1. B2Co2Hf (#139): r²SCAN net magnetic moment 0.00 μB per atom